Computed values

Crystal & Symmetry & Case & Functional & Remark & Result \\
\hline
2H-TaS$_2$ & P6$_3$/mmc & Hf$_{Ta}$ center, 4.17% Hf doping & HSE06+D3(BJ) & doubtful: the cells may differ in a second way, such as a distortion that only some of them made, so their differences needn't come from the stated change & density of states within about 0.4 eV of the Fermi level 0.427 states/eV per atom \\
LaPdBi$_2$ & C2/m & - & GGA-PBEsol & - & density of states within about 0.4 eV of the Fermi level 0.570 states/eV per atom \\
FeB-type TiB & - & Ga$_{B}$ center, 25% Ga doping & GGA-PBEsol & - & density of states within about 0.4 eV of the Fermi level 0.591 states/eV per atom \\
Ti$_2$Al$_2$Hf$_2$C$_5$ & R-3m & V$_{Ti}^{×}$ center, 33-atom supercell & r²SCAN & - & density of states within about 0.4 eV of the Fermi level 0.159 states/eV per atom \\
Ti$_2$ZnN MAX phase & - & F$_{N}$ center, 1-in-8 replacement & HSEsol & - & density of states within about 0.4 eV of the Fermi level 0.363 states/eV per atom \\
Fe2AlSi & Pm-3m & - & vdW-DF2 & - & density of states within about 0.4 eV of the Fermi level 0.836 states/eV per atom \\
Sn$_2$Ge$_3$C & Cm & Si$_{Ge}$ center (next to 1 Ge and 3 Sn), 1-in-18 replacement & r2SCAN+SOC & - & density of states within about 0.4 eV of the Fermi level 0.055 states/eV per atom \\
In$_6$P$_2$As$_3$Sb & P2/m & V$_{As}^{×}$ center (site 1 of 2), 24-atom supercell & r²SCAN & - & density of states within about 0.4 eV of the Fermi level 0.354 states/eV per atom \\
LaAl & Cmcm & Cd$_{Al}$ center (4-fold site), 12.5% Cd doping & GGA-PBEsol & - & density of states within about 0.4 eV of the Fermi level 0.712 states/eV per atom \\
ScNi4Cu & F-43m & - & HSE12 & - & density of states within about 0.4 eV of the Fermi level 0.442 states/eV per atom \\
SnGe13 & P1 & As substituting for Ge (site 12 of 13), 1 in 26 & r²SCAN & - & density of states within about 0.4 eV of the Fermi level 0.167 states/eV per atom \\
MnMo$_5$Ru$_2$C$_4$N$_4$ & P-3m1 & well-separated dopants & HSE & - & density of states within about 0.4 eV of the Fermi level 0.416 states/eV per atom \\
ScU3Re8 & P3m1 & - & DFT-LDA & - & density of states within about 0.4 eV of the Fermi level 1.718 states/eV per atom; spin polarisation near the Fermi level 6.69 %; largest spin moment on one atom 0.653 μB \\
ZrRu$_6$P$_4$ & P-6m2 & V$_{Ru}^{×}$ center (4-fold site), 33-atom supercell & SOGGA & - & density of states within about 0.4 eV of the Fermi level 0.466 states/eV per atom \\
Nb2CrFe2Ru & C2/m & - & PBEsol+SOC & - & density of states within about 0.4 eV of the Fermi level 1.229 states/eV per atom; largest spin moment on one atom 0.718 μB; largest orbital moment on one atom, in size 0.041 μB \\
Y$_2$PtNiC & P4/mmm & - & HISS & - & density of states within about 0.4 eV of the Fermi level 0.351 states/eV per atom \\